Computed values

1. rearranged, initially bare m-ZrO₂(001) slab with O replaced at an areal density of 0.9 nm⁻² by 2 Cl per O, lateral cell area of 1.07 nm²: r²SCAN+rVV10 (remark: from a provisional projection) ⟨ICOHP⟩ of intact Zr–O back bonds, before modification, surface Zr sites taking up 1 added Cl -4.67 eV, final-state average ICOHP of the unbroken back bonds to O of surface Zr atoms having 1 added Cl neighbours -4.83 eV
2. amorphous In-Zn oxide (In:Zn = 1:3), H atom (neighbours In at 1.81 Å (which has 4 O), In at 2.09 Å (4 O); nearest O at 2.38 and 2.59 Å) at an O vacancy holding one H (charge +1; as H on metal; the missing O was bonded to 3 In and 1 Zn; nearest metals In at 2.0 Å, In at 2.3 Å, Zn at 2.6 Å, In at 2.7 Å and In at 3.6 Å): LAK on r²SCAN geometries (remark: such values missed their lab check, which had only other elements; a learned potential made the glass) ²H NMR quadrupolar coupling parameter C_Q 0.044 MHz, asymmetry parameter η of the electric field gradient tensor 0.58